Computed values

PBE+rVV10L gives SnGe (R-3m) (+2.25% uniaxial strain along [11-20]) a density of states within about 0.2 eV of the Fermi energy of 0.066 states/eV per atom.
GGA-PBEsol predicts that rhombohedral Hf<sub>2</sub>Ti<sub>2</sub>N<sub>3</sub> (R3m, No. 160) has a formation energy of -1.68 eV per atom.
RPBE+SOC gives InGaAlSb3 (P3m1) a calculated VBM–CBM gap of 0.00 eV.
RPBE gives cubic ZrO2 (Fm-3m) an electron effective mass of 0.82 m_0.
PBE+D3(BJ) gives trigonal VSn<sub>4</sub>S<sub>9</sub>Se (P3m1, No. 156) a formation energy of -0.55 eV per atom.
GGA-PBE gives hexagonal TiB<sub>2</sub> (P6/mmm, No. 191) (at the lattice parameters of HfB<sub>2</sub>) a density of states within about 0.2 eV of the Fermi energy of 0.155 states/eV per atom, a Fermi-surface average of v<sub>F</sub> of 4.266 10⁵ m/s, a direction-averaged ω<sub>p</sub> of 3.355 eV, an ω<sub>p</sub> (basal plane) of 3.400 eV, a Drude plasma energy ħω_p along the c axis of 3.262 eV and a directionally averaged resistivity–mean free path product of 24.73 10⁻¹⁶ Ω m².
LAK gives tetragonal Hf<sub>3</sub>ZrO<sub>8</sub> (P-42m, No. 111) ((001) biaxial strain, ε = +2%) a calculated E<sub>g</sub> (direct) of 4.787 eV.
r²SCAN gives Pt3PdGeSi3 (Pm) (+4.5% biaxial strain in the (100) plane) a density of states within about 0.2 eV of the Fermi energy of 0.320 states/eV per atom.
MACE-MPA-0 (machine-learned potential) gives orthorhombic Li<sub>3</sub>RuC<sub>4</sub> (Immm, No. 71) (remark: doubtful: it relaxed to a cell whose proportions differ from the given one's by over 8%) a mean atomic volume of 11.2 Å^3/atom.
r²SCAN predicts that wurtzite ZnS (P6<sub>3</sub>mc, No. 186) (under biaxial strain of +2.4% in the (0001) plane, other dimensions fixed) has a calculated E<sub>g</sub> (direct) of 2.391 eV. In experiments on unstrained ZnS (2H, P63mc), the band gap is 3.91 eV (2 K, gap at Gamma).
HSE06@PBE predicts that a nanosheet of Sn<sub>2</sub>S<sub>3</sub>Se (+1% in-plane biaxial strain) has a calculated VBM–CBM gap of 1.87 eV.
PET-MAD-S 1.6 (machine-learned potential) predicts that monoclinic ScGaAl<sub>4</sub>N<sub>6</sub> (Cm, No. 8) has a formation energy of -1.49 eV per atom.
GGA-PBEsol predicts that monoclinic GeSiO<sub>4</sub> (P2<sub>1</sub>, No. 4) (uniaxial [001] strain of +0.8%) (remark: doubtful) has an average nearest-neighbor distance of 1.665 angstrom.
GGA-PBEsol gives tetragonal Ti<sub>2</sub>PtZn (P4/mmm, No. 123) a formation energy of -0.54 eV per atom.
GGA-PBEsol predicts that In3P2As (P3m1) (+2% biaxial strain in the (0001) plane) has a calculated E<sub>g</sub> (direct) of 0.233 eV.
DFT-LDA predicts that tetragonal MgSnO<sub>2</sub> (P4mm, No. 99) (P = 6 GPa) has an electron effective mass of 0.43 m_0.